Calculated properties

zirconium orthosilicate (ZrSiO₄) in I4₁/amd, point defect Mg_Si / r²SCAN / unpaired-electron count n_unp at a net charge of +2: 0.0 / unpaired-electron count n_unp at a net charge of +1: 1 / unpaired-electron count n_unp at a net charge of 0: 0.0 / unpaired-electron count n_unp at a net charge of -1: 1 / unpaired-electron count n_unp at a net charge of -2: 0.0
cubic cerium(IV) oxide, point defect Auᵢ / r²SCAN (remark: the spin is unsure; a lower state may be missing) / unpaired-electron count n_unp at a net charge of +5: 0.0 / unpaired-electron count n_unp at a net charge of +4: 1 / unpaired-electron count n_unp at a net charge of +3: 0.0 / unpaired-electron count n_unp at a net charge of +1: 0.0 / unpaired-electron count n_unp at a net charge of 0: 1 / m_loc(Au), q = +4, PAW-sphere projection: 0.23 μ_B
InAl7N8 in Cm, vanadium (V, which isn't a vacancy) on In's site, an ordered alloy / r²SCAN / unpaired-electron count n_unp at a net charge of +2: 0.0 / unpaired-electron count n_unp at a net charge of +1: 1 / unpaired-electron count n_unp at a net charge of 0: 2 / m_loc(V), q = +1, PAW-sphere projection: 0.96 μ_B / m_loc(V), q = 0, PAW-sphere projection: 1.80 μ_B
Ga₃AlP₄ in P-43m, point defect La_Al, alloy with an ordered atomic arrangement / r²SCAN / unpaired-electron count n_unp at a net charge of +1: 1 / unpaired-electron count n_unp at a net charge of 0: 0.0
Ga7AlAs8 in F-43m, Fe on Ga's site, an ordered alloy, on the 24g site with 4 As neighbours at a mean 2.46 Å / r²SCAN / unpaired-electron count n_unp at a net charge of 0: 5 / unpaired-electron count n_unp at a net charge of -1: 4 / m_loc(Fe), q = 0, PAW-sphere projection: 3.58 μ_B / m_loc(Fe), q = -1, PAW-sphere projection: 3.27 μ_B
MgZn₇Se₈ in F-43m, point defect Hf_Mg, alloy with an ordered atomic arrangement / r²SCAN (remark: the spin is unsure) / unpaired-electron count n_unp at a net charge of +2: 0.0 / unpaired-electron count n_unp at a net charge of +1: 1
Ge4Se3S in P-1, W on Ge's site, an ordered alloy, on the 2i site with 1 S + 2 Se neighbours at a mean 2.53 Å / r2SCAN+rVV10 (remark: the spin is unsure) / unpaired-electron count n_unp at a net charge of +1: 3 / unpaired-electron count n_unp at a net charge of 0: 2 / unpaired-electron count n_unp at a net charge of -1: 1 / unpaired-electron count n_unp at a net charge of -2: 0.0 / m_loc(W), q = +1, PAW-sphere projection: 2.19 μ_B / m_loc(W), q = 0, PAW-sphere projection: 1.61 μ_B
orthorhombic tantalum(V) nitride, point defect Ir_Ta, 8f position, CN = 6 (N), average neighbour distance 2.09 Å / r²SCAN (remark: the spin is unsure) / unpaired-electron count n_unp at a net charge of +6: 0.0 / unpaired-electron count n_unp at a net charge of +5: 1 / unpaired-electron count n_unp at a net charge of +4: 2 / unpaired-electron count n_unp at a net charge of +3: 1 / unpaired-electron count n_unp at a net charge of -1: 1 / unpaired-electron count n_unp at a net charge of -2: 0.0
B-niobia, point defect Ptᵢ / r²SCAN (remark: the spin is unsure; a lower state may be missing) / unpaired-electron count n_unp at a net charge of +6: 2 / unpaired-electron count n_unp at a net charge of +5: 1 / unpaired-electron count n_unp at a net charge of +4: 0.0 / unpaired-electron count n_unp at a net charge of +2: 0.0 / m_loc(Pt), q = +6, PAW-sphere projection: 0.53 μ_B / m_loc(Pt), q = +5, PAW-sphere projection: 0.32 μ_B
GaAlSb₂ in P-4m2, point defect Ru_Al, alloy with an ordered atomic arrangement / r2SCAN+rVV10 (remark: the spin is unsure) / unpaired-electron count n_unp at a net charge of +1: 0.0 / unpaired-electron count n_unp at a net charge of 0: 1 / m_loc(Ru), q = 0, PAW-sphere projection: 0.55 μ_B
Al2SbAs in P-4m2, Ni on Al's site, an ordered alloy / r2SCAN+rVV10 / unpaired-electron count n_unp at a net charge of 0: 1 / unpaired-electron count n_unp at a net charge of -1: 2 / m_loc(Ni), q = 0, PAW-sphere projection: 0.85 μ_B / m_loc(Ni), q = -1, PAW-sphere projection: 1.11 μ_B
InAlP₂ in P-4m2, point defect Rh_In / r²SCAN (remark: the spin is unsure) / unpaired-electron count n_unp at a net charge of +2: 0.0 / unpaired-electron count n_unp at a net charge of +1: 1 / m_loc(Rh), q = +1, PAW-sphere projection: 0.43 μ_B